- KCuTe [P63/mmc], Cd substituting for Cu, 1 in 8: HSE (remark: doubtful) M_tot per cell 0.000 Bohr magnetons, max. atomic spin moment m_s 0.000 Bohr magnetons